Simulation summary

Within rev-vdW-DF2, WInOBr4 in C2/m (-4.5% biaxial strain in the (100) plane, other dimensions held) is found to have a DOS within ~0.2 eV of EF of 0.760 states/eV per atom, an E(ε) − E(0) of 59.10 meV/atom and an average in-plane stress (tensile positive) of -9.165 GPa.